Simulation summary

Q: What does HSE06 give for Ti2GaN(10-10) (No. 194) (7.7 Å thick film)?
A: The work function φ is 4.00 eV.

Task: estimate the HSE06 result for germanium incorporated on the phosphorus sublattice (site 4 of 8) in ordered Ga0.625Al0.375P (No. 8) (on 1 of 16 sublattice sites).
Answer: calculated energy gap between occupied and unoccupied states 0.000 eV

Q: What does r2SCAN+D3(BJ) give for ordered Hf0.25Zr0.75Se1.5Te0.5 (No. 156)?
A: The cell length a is 3.826 Å and the cell parameter along the c axis is 25.37 Å.

Task: estimate the vdW-DF3-opt2 result for aluminum incorporated on the gallium sublattice in Ti10Ga6N (No. 162) (Al doping level: 8.33%).
Answer: N(E) within ~0.4 eV of E_F 0.941 states/eV per atom

Task: estimate the r2SCAN+SOC result for CaZrP (No. 129).
Answer: N(E) within ~0.2 eV of E_F 0.258 states/eV per atom

Task: estimate the r2SCAN+SOC result for half-Heusler MgPdSb(110) (No. 216) (19.9 Å thick film).
Answer: N(E) within ~0.2 eV of E_F 0.411 states/eV per atom

Task: estimate the HSE06 result for the (110) surface of MgSc3Fe2 (P4/mmm) (4.4 Å film).
Answer: calculated bandgap 0.00 eV

Task: estimate the r2SCAN+SOC result for the (010) surface of Ta3Mo (Immm) (4.6 Å film).
Answer: N(E) within ~0.2 eV of E_F 1.244 states/eV per atom

Q: What does vdW-DF give for a sheet of PbO (Pnma) (2 layers) (remark: doubtful)?
A: The effective mass of electrons is 0.28 m0.

Q: What does PBEsol give for Rb2GeClIBr2 (No. 71)?
A: The ΔE_f is -1.36 eV per atom.

Q: What does r2SCAN give for the (100) surface of ZnTe (P42/mnm) (7.4 Å film)?
A: The E_surf is 0.13 J/m^2.
In experiments on ZnTe (F-43m), the surface energy is 0.56 J/m² ((110) face, fracture energy, fracture experiments).

Task: estimate the PBEsol result for Sc3RhIn3Sn2 (No. 157).
Answer: N(E) within ~0.4 eV of E_F 0.468 states/eV per atom